Simulation summary

Calculations on trigonal TaVSSe<sub>3</sub> (space group P3m1) with BEEF-vdW yield a density of states within about 0.2 eV of the Fermi level of 0.532 states/eV per atom, a spin polarisation near the Fermi level of 0.25 % and a largest spin moment on one atom of 0.818 μB.

With GW (G0W0@PBE), we obtain for hexagonal Al<sub>2</sub>CuAgO<sub>4</sub> (aluminum copper silver oxide) (space group P-6m2) a calculated smallest direct gap of 2.543 eV.

With PET-OMat-S (machine-learned potential), we obtain for ScInC3N6 (space group Cm) a shear modulus (Hill average) of 36.58 GPa, a Young's modulus (Hill average) of 90.70 GPa, a Poisson's ratio (Hill average) of 0.240, a longitudinal speed of sound in a polycrystal of 5.519 km/s, a transverse speed of sound in a polycrystal of 3.228 km/s and an elastic Debye temperature of 465.1 K.

Calculations on Y2InGaAl3P7 (space group Cm) with HSE06 yield a calculated smallest direct gap of 2.022 eV.

Calculations on trigonal Co-Au-Sn-In compound CoAu<sub>2</sub>SnIn (space group P3m1) (AFM, alternating (10-10) planes) with r2SCAN yield a density of states within about 0.4 eV of the Fermi level of 0.418 states/eV per atom and a largest spin moment on one atom of 1.558 μB.

Calculations on tetragonal La<sub>2</sub>In<sub>2</sub>Ge<sub>2</sub>O (space group I4/mmm) (using the La<sub>2</sub>Y<sub>2</sub>Ge<sub>2</sub>O cell parameters) with PBEsol yield a density of states within about 0.2 eV of the Fermi level of 0.517 states/eV per atom, a shear modulus (Hill average) of 33.30 GPa, a Young's modulus (Hill average) of 83.90 GPa, an elastic constant C11 of 119.3 GPa, an elastic constant C12 of 48.75 GPa and an elastic constant C13 of 22.53 GPa.

Calculations on Cu3Au-type ZrIr<sub>3</sub> (under an applied pressure of 2 GPa) with WC yield a density of states within about 0.2 eV of the Fermi level of 0.697 states/eV per atom and a mean Fermi velocity of 5.150 10⁵ m/s.

Calculations on tetragonal Li<sub>4</sub>ZrS<sub>4</sub> (lithium zirconium sulfide) (space group I-42m) with WC yield a formation energy of -1.39 eV per atom.